## methyl-functionalized amorphous SiO2 (model of SiOCH) with 2.8 Si-CH3/nm² and 1.4 OH/nm², tricarbonyl(1,3-cyclohexadiene)ruthenium adsorbed on a full inhibitor layer of acetic acid (bound by AcOH + OH* → C2H3O2* + H2O; 0.7 per nm²), 1.45 nm² surface unit cell
r2SCAN+rVV10 results
remark: not checked against measurements; one patch of a glass that a learned potential made; the slab may have a lower form
molecular E_ads, negative for exothermic adsorption: -0.59 eV